Simulation summary

formula & system & functional & remark & energy relative to the preferred form with site symmetry -42m [eV] & mean nearest-neighbor distance of V [Å] & displacement of V from the lattice site [Å] & magnetic moment per dopant [μB] \\
\hline
V-substituted 3C-SiC (F-43m, 1.56% of the Si sublattice, dopant concentration 7.6×10²⁰ cm⁻³) & periodic array of neutral dopants, at the undoped r2SCAN lattice, a competing form, site symmetry -43m & r²SCAN & not checked against measurements & 0.12 & 1.963 & 0.00 & 1 \\